Simulation summary

formula  case  functional  remark  initial-state Zn 1s binding-energy shift (relative to its element's mean in the defect-free film) [eV]  initial-state Zn 1s binding-energy shift (relative to the same atom without the defect) [eV]
amorphous InGaZnO4 generated with a cooling rate of 270 K/ps  Zn atom (bonded to 4 O; 3.82 Å from the defect) at interstitial H (charge +1; as a hydroxyl; nearest metals Ga at 2.3 Å, Zn at 2.5 Å, Zn at 2.6 Å, Ga at 2.6 Å and Zn at 2.8 Å)  r²SCAN  not checked against measurements; a learned potential made the glass; includes a lasting rearrangement of the glass; without the cell's charged background, about 0.2 eV higher per unit of positive charge; with the core hole its sign may differ  0.12  0.14